First-principles data

Calculations on the band of the Ir-O stretch of O bonded to Ir and Mo (mixed with the Mo-Cl stretch of Cl bonded to Ir and Mo; one mode per cell) at the reacting site after the step MoO2Cl2 → MoOCl2* + O* on clean (111) surface of iridium (lateral cell size 1.0 nm²) with r2SCAN+rVV10 (remark: the product may have lower forms) yield a mean length of the stretching bonds of 2.159 Å, a Cartesian force constant between the bond's two atoms (along the bond) of 3.5 eV/Å² and a share of the named motion in the band of 71 %. With r2SCAN+rVV10, we obtain for the band of the O-H stretch of OH bonded to Ga (one mode per cell) at the reacting site before the step O-H* + WF6 → O-WF5* + HF on amorphous InGaZnO4 with 6.9 OH/nm² (lateral cell size 1.2 nm²) (remark: one small patch, and a learned potential made the glass) a mean length of the stretching bonds of 0.961 Å and a Cartesian force constant between the bond's two atoms (along the bond) of 50.2 eV/Å². With rev-vdW-DF2, we obtain for the band of the Si-N stretch of NH2 bonded to Si (4 modes per cell) on Si(100)-(2×1) surface made up of H–Si–Si–NH2 dimers with all NH2 groups on one side of the row (lateral cell size 1.2 nm²) a mean length of the stretching bonds of 1.758 Å. Calculations on the band of the Hf-O stretch of OH bonded to two Hf (one mode per cell) at the reacting site before the step O-H* + O-HfCl3* → (O)2HfCl2* + HCl (earlier: HfCl4 binds at O-H and loses Cl as HCl) on amorphous HfO2 with 6.7 OH/nm² (lateral cell size 1.2 nm²) with r2SCAN+rVV10 (remark: one small patch, and a learned potential made the glass) yield a mean length of the stretching bonds of 2.100 Å and a Cartesian force constant between the bond's two atoms (along the bond) of 8.5 eV/Å². With r2SCAN+rVV10, we obtain for the band of the O-H stretch of hydrogen-bonded OH bonded to two Al (the higher in wavenumber of 2 such; one mode per cell) at the reacting site before the step O-SiMe3* + TiCl4 → O-TiCl3* + SiMe3Cl (earlier: SiMe3(NMe2) binds at O-H and loses NMe2 as HNMe2) on hydroxylated α-Al2O3(0001) slab bearing 15.3 bridging OH per square nanometer of surface (lateral cell size 1.4 nm²) a mean length of the stretching bonds of 0.956 Å, a Cartesian force constant between the bond's two atoms (along the bond) of 50.2 eV/Å² and a hydrogen-bond length from H to C of 2.00 Å. With rev-vdW-DF2, we obtain for the band of the symmetric Ru-B stretch of B bonded to three Ru (one mode per cell) at the reacting site after the step BH3 → BH2* + H* on bare Ru(0001) (1.0 nm² cell) (remark: the product may have lower forms) a mean length of the stretching bonds of 2.093 Å. With r2SCAN+rVV10, we obtain for the band of the symmetric N-H stretch of NH2 bonded to Si (one mode per cell) at the reacting site after the step N-H* + HfBr4 → N-HfBr3* + HBr on β-Si3N4(0001) (NH2: 6.0 nm⁻², NH: 6.0 nm⁻²) (lateral cell size 1.5 nm²) (remark: the product may have lower forms) a mean length of the stretching bonds of 1.012 Å and a Cartesian force constant between the bond's two atoms (along the bond) of 41.6 eV/Å². Calculations on the band of the O-H stretch of weakly hydrogen-bonded OH bonded to Si and Zr (one mode per cell) at the reacting site after the step Zr-O-H* + HfCl4 → Zr-O-HfCl3* + HCl (earlier: ZrCl4 binds at O-H and loses Cl as HCl, then H2O replaces the grafted group's Cl with OH, releasing HCl (three times)) on OH-terminated α-cristobalite SiO2(101) with 4.9 single Si-OH groups per nm² (lateral cell size 1.6 nm²) with rev-vdW-DF2 (remark: the product may have lower forms) yield a mean length of the stretching bonds of 0.989 Å. With rev-vdW-DF2, we obtain for the band of the symmetric C-H stretch of CH3 bonded to three Mo (one mode per cell) at the reacting site after the step NMe2* → NMe* + CH3* (earlier: NMe2 is adsorbed alone) on bare Mo(110) (1.1 nm² cell) (remark: the product may have lower forms) a mean length of the stretching bonds of 1.130 Å. Calculations on the band of the Si-O stretch of OH bonded to Si (mixed with the bend of OH bonded to Si; motion of the slab's own bonds; the higher in wavenumber of 2 such; 2 modes per cell) at the reacting site before the step O-H* + MoO2Cl2 → O-MoO2Cl* + HCl on Si0.5Ge0.5(100) in which the dimer Si carries OH and the dimer Ge carries H, alternating sides along the row (lateral cell size 1.2 nm²) with rev-vdW-DF2 (remark: one random arrangement of the alloy) yield a mean length of the stretching bonds of 1.677 Å. With DFT (PBEsol), we obtain for the band of the C-H stretch of CH3 bonded to N (the 6th highest in wavenumber of 6 such; one mode per cell) at the reacting site after the step Hf(NMe2)4 → Hf(NMe2)3* + NMe2* on clean AlN(10-10) slab (lateral cell size 0.9 nm²) (remark: the product may have lower forms) a mean length of the stretching bonds of 1.153 Å.